Task: estimate the PBEsol on HSE06 geometries result for the Al–N complex (Al_Ga–Nᵢ) in wurtzite GaN (charge +2, spin 1/2, about C1 symmetry, nucleus: Ga with 4 N at 1.92 to 1.97 Å, 5.36 Å from the atom with the most spin).
Answer: ⁶⁹Ga quadrupolar coupling constant CQ -9.13 MHz and ∫(ρ↑ − ρ↓) dV over the atom's Voronoi cell 0.003 electrons